1. Cd3Zn3TeS2Se3 [P31m], neutral Te(Se), pure-element reservoirs, 36-atom supercell: PBE defect formation energy 0.42 eV
2. TaNbCN [P3m1], neutral N vacancy (next to 6 Nb), 32-atom cell, from the pure elements: PBEsol defect formation energy 1.75 eV
3. iron chromite (FeCr2O4) [Fd-3m], neutral v(Cr), pure-element reservoirs, 28-atom supercell: PBEsol (remark: doubtful) defect formation energy 0.80 eV
4. half-Heusler NiMnSb [F-43m], neutral Sb vacancy, 24-atom cell, from the pure elements: LDA (remark: doubtful: it includes the strain energy of another functional's geometry) defect formation energy 4.38 eV